First-principles data

Cu3LaSi2 [P6/mmm] | DFT (PBE) | net magnetization: 0.0 Bohr magnetons per atom
Hf5Si3 [P63/mcm] | DFT (r2SCAN) | net magnetization: 0.0 Bohr magnetons per atom
SrSmNiO4 [I4mm] | DFT (PBE) (remark: 4f moments left out) | net magnetization: 0.0 Bohr magnetons per atom
BiHgK [Pnma] | DFT (LDA) | net magnetization: 0.0 Bohr magnetons per atom
HfO3Sn [R-3c] | r2SCAN+rVV10 | net magnetization: 0.0 Bohr magnetons per atom
MgS4SiSr [Ama2] | DFT (PBE) | net magnetization: 0.0 Bohr magnetons per atom
Mo2(OH)Cl5 [Pm] | HSE06+D3 | net magnetization: 0.0 Bohr magnetons per atom
BFeW [Pnma] | DFT (r2SCAN) | net magnetization: 0.0 Bohr magnetons per atom
B2 ZnZr | DFT (r2SCAN) | net magnetization: 0.0 Bohr magnetons per atom
pyrite-type GeO2 | hybrid DFT (HSE06) | net magnetization: 0.0 Bohr magnetons per atom
I4PdPt [R-3] | HSE06+D3 | net magnetization: 0.0 Bohr magnetons per atom
CuKMoS4 [P4/nbm] | DFT (r2SCAN) | net magnetization: 0.0 Bohr magnetons per atom